1. LiAgFeTe2 in C2/m, at 3 GPa: DFT (PBEsol) (remark: not the ground state) lattice constant a 7.467 angstrom, b 7.495 angstrom, c 5.267 angstrom, density 6.039 g/cm³, avg. NN distance r_NN 2.640 angstrom, shortest Li–X distance (X in the first shell) 2.645 angstrom